First-principles data

We ran LAK on r²SCAN geometries on an O atom (bonded to 1 In and 2 Ga; 3.03 Å from the defect) at interstitial H (charge -1; as a hydroxyl; nearest metals Ga at 2.2 Å, Zn at 2.3 Å, Ga at 2.7 Å, Ga at 2.7 Å and In at 3.0 Å) in glassy InGaZnO$_4$ (remark: such values missed their lab check; a learned potential made the glass; metals trap two of the electrons, and in HSE06 such forms are almost never as stable as charge +1) and found that its ¹⁷O quadrupolar coupling constant C_Q is 4.81 MHz.
We ran HSE06 on r²SCAN+rVV10 geometries on HfO$_2$:Gd,F (P21/c monoclinic) with 3.12% cation-site Gd and 1.56% anion-site F (stress-free, one quasi-random Hf31GdO63F cell) (remark: not checked against measurements; 4f levels left out) and found that its calculated band-gap energy (counting any defect levels) is 5.7 eV.
When the reaction aniline → NHPh* + H* (by N-H scission) on clean Mo(110) surface (1.12 nm² cell) is calculated with r²SCAN+rVV10, the d$_{TS}$(N–H) of the bond cleaved in the reaction is 1.40 angstrom, the lower bound on the imaginary frequency along the reaction coordinate at the transition state is 1365 1/cm and the zero-point energy of the transition state less that of the separated reactants is -0.28 eV.
When one impact of a neutral 50 eV Ar atom on fluorinated (-111) facet of m-HfO$_2$ carrying 18.3 F per nm² (incident along the normal, on a line that passes 1.14 Å from F 1.0 Å above the top and 1.30 Å from Hf 0.5 Å below the top, slab at 0 K, depths below the host's highest atom, negative above it) is calculated with r²SCAN molecular dynamics (remark: one trajectory, not a mean), the E$_{kin}$ of the projectile at 0.6 fs is 50.02 eV, the E$_{kin}$ of the projectile at 4.6 fs is 49.95 eV, the E$_{kin}$ of the projectile at 8.7 fs is 49.01 eV, the E$_{kin}$ of the projectile at 12.9 fs is 44.03 eV, the E$_{kin}$ of the projectile at 17.4 fs is 35.27 eV and the E$_{kin}$ of the projectile at 22.4 fs is 28.74 eV.